Computed values

## Co2Ni3Cu [P-3m1], (0001) surface, 12.1 Å film
SOGGA results
mean density of states in a window of roughly ±0.2 eV centred on EF: 1.268 states/eV per atom
spin polarization near the Fermi level: -76.12 %
maximum spin magnetic moment on a single atom: 1.715 Bohr magnetons

## Li2CaI4 [C2/m], (110) slab, film 17.3 angstroms in thickness
TASK results
electron affinity: 1.55 eV

## BaV2F6 [P-31m], (10-11) slab, film 14.3 angstroms in thickness
DFT (PBEsol) results
remark: not the ground state
E_vac − E_VBM: 2.49 eV

## LaScO3 [P-6m2], (11-20) slab, film 17.8 angstroms in thickness
HISS results
E_vac − E_VBM: 6.25 eV

## IrCo, (010)-oriented film, ~8 Å slab cut parallel to the {0001} planes of the hexagonal parent structure
DFT (PBEsol) results
unit cell dimension a: 4.529 Å
cell length b: 5.157 Å
average nearest-neighbor distance: 2.531 Å
thickness t measured between outermost atomic centres: 6.213 Å

## Ir3RhIn4 [I4/mmm], (100) slab, film 11.4 angstroms in thickness
mTASK results
computed bandgap energy: 0.00 eV

## Ta3WIr4 [Pmmm], Pd substituting for Ir (next to 4 Ir, 6 Ta and 2 W), 1 in 16
DFT (r2SCAN) results
mean density of states in a window of roughly ±0.4 eV centred on EF: 0.588 states/eV per atom

## BaPdS2 [Cmcm], (110) slab, film 11.3 angstroms in thickness
AM05 results
computed direct gap Eg,dir: 0.532 eV

## Fe7Ir [I4/mmm]
DFT-LDA results
mean density of states in a window of roughly ±0.4 eV centred on EF: 1.006 states/eV per atom
spin polarization near the Fermi level: 13.65 %
maximum spin magnetic moment on a single atom: 2.414 Bohr magnetons

## Co5Ge [Cmmm], neutral O interstitial defect (O_{i}), supercell of 36 atoms, under cobalt-rich conditions
DFT (PBEsol) results
defect formation energy: 0.90 eV

## YZr2Ga9 [P4/mmm], neutral vacant Zr site (Va_{Zr}), vs. pure elements, 24 atoms/cell
PET-MAD-S 1.6 (machine-learned potential) results
defect formation energy: 2.21 eV

## Zr6AlGaSe2 [Amm2]
DFT (PBEsol) results
volume per atom: 20.7 Å^3/atom